DFT results

* monoclinic (P21/c) HfO2 with Ca on 6.25% of the cation sites and compensating vacancies on 3.12% of the O sites, clamped to the polar phase's (001) plane at 0% biaxial strain, in its own lowest orientation, one quasi-random Hf30Ca2O62 cell: LDA (remark: not checked against measurements) short lattice constant of the pseudocubic cell 4.981 Å, intermediate-length cell edge in the pseudocubic setting 5.190 Å, pseudocubic long-axis length 5.239 Å
* Pca2₁ HfO2 with 6.25% Ce on the cation sites, on a (111) polar-phase template at 0% epitaxial strain, in its own energetically favored orientation, one Hf30Ce2O64 quasirandom configuration: r2SCAN+rVV10 (remark: not checked against measurements) short lattice constant of the pseudocubic cell 5.051 Å, intermediate-length cell edge in the pseudocubic setting 5.077 Å, pseudocubic long-axis length 5.248 Å
* tetragonal (P42/nmc) ZrO2 with Ta on 3.12% of the cation sites and N on 1.56% of the anion sites, stress-free, one quasi-random Zr31TaO63N cell: PBEsol (remark: not checked against measurements) short lattice constant of the pseudocubic cell 5.068 Å, intermediate-length cell edge in the pseudocubic setting 5.068 Å, pseudocubic long-axis length 5.179 Å
* tetragonal (P42/nmc) ZrO2 doped with 6.25 at.% Ti (cation basis), on a (001) polar-phase template at 0% epitaxial strain, in its own energetically favored orientation, one Zr30Ti2O64 quasirandom configuration: LDA (remark: not checked against measurements) short lattice constant of the pseudocubic cell 4.995 Å, intermediate-length cell edge in the pseudocubic setting 5.018 Å, pseudocubic long-axis length 5.201 Å
* tetragonal (P42/nmc) phase of ZrO2 doped with Lu on 6.25% of cation sites, with 1.56% of the O sites vacant for charge compensation, on a (111) polar-phase template at +2% epitaxial strain, in its own energetically favored orientation, one Zr30Lu2O63 quasirandom configuration: r2SCAN (remark: not checked against measurements; the tetragonal cell is distorted, and is tetragonal only on average) short lattice constant of the pseudocubic cell 5.136 Å, intermediate-length cell edge in the pseudocubic setting 5.142 Å, pseudocubic long-axis length 5.261 Å
* tetragonal (P42/nmc) phase of HfO2 doped with Pb on 9.38% of cation sites, with 4.69% of the O sites vacant for charge compensation, stress-free, Hf29Pb3O61 SQS supercell, one configuration: LDA (remark: not checked against measurements; the tetragonal cell is distorted, and is tetragonal only on average) short lattice constant of the pseudocubic cell 5.055 Å, intermediate-length cell edge in the pseudocubic setting 5.057 Å, pseudocubic long-axis length 5.108 Å
* Hf0.5Zr0.5O2 with the monoclinic P21/c structure and 6.25% cationic substitution by Si, on a (111) polar-phase template at -2% epitaxial strain, in its own energetically favored orientation, one Hf15Zr15Si2O64 quasirandom configuration: PBEsol (remark: not checked against measurements; the monoclinic phase is strongly distorted) short lattice constant of the pseudocubic cell 5.011 Å, intermediate-length cell edge in the pseudocubic setting 5.140 Å, pseudocubic long-axis length 5.355 Å
* silicon-doped tetragonal Hf0.5Zr0.5O2 (P42/nmc) with 6.25% of cation sites taken by Si and 3.12% of O sites empty without charge compensation, stress-free, Hf15Zr15Si2O62 SQS supercell, one configuration: LDA (remark: not checked against measurements; the tetragonal cell is distorted, and is tetragonal only on average) short lattice constant of the pseudocubic cell 4.999 Å, intermediate-length cell edge in the pseudocubic setting 5.014 Å, pseudocubic long-axis length 5.110 Å
* Hf0.5Zr0.5O2:Mg (3.12 cat%) in the monoclinic P21/c phase with compensating V_O on 1.56% of sites, stress-free, Zr16Hf15MgO63 SQS supercell, one configuration: PBEsol (remark: not checked against measurements) short lattice constant of the pseudocubic cell 5.119 Å, intermediate-length cell edge in the pseudocubic setting 5.183 Å, pseudocubic long-axis length 5.286 Å
* (Sc, F)-codoped Hf0.5Zr0.5O2 in the antipolar Pbca structure (6.25% cation and 3.12% anion substitution, respectively), stress-free, Hf15Zr15Sc2O62F2 SQS supercell, one configuration: r2SCAN+rVV10 (remark: not checked against measurements) short lattice constant of the pseudocubic cell 5.011 Å, intermediate-length cell edge in the pseudocubic setting 5.071 Å, pseudocubic long-axis length 5.236 Å
* monoclinic (P21/c) HfO2 with La on 6.25% of the cation sites and F on 3.12% of the anion sites, stress-free, one quasi-random Hf30La2O62F2 cell: HSE06 (remark: not checked against measurements) short lattice constant of the pseudocubic cell 5.185 Å, intermediate-length cell edge in the pseudocubic setting 5.198 Å, pseudocubic long-axis length 5.353 Å
* Hf0.5Zr0.5O2 with the monoclinic P21/c structure and 6.25% cationic substitution by Ge, on a (111) polar-phase template at -1% epitaxial strain, in its own energetically favored orientation, one Hf15Zr15Ge2O64 quasirandom configuration: r2SCAN+rVV10 (remark: not checked against measurements; the monoclinic phase is strongly distorted) short lattice constant of the pseudocubic cell 5.044 Å, intermediate-length cell edge in the pseudocubic setting 5.148 Å, pseudocubic long-axis length 5.364 Å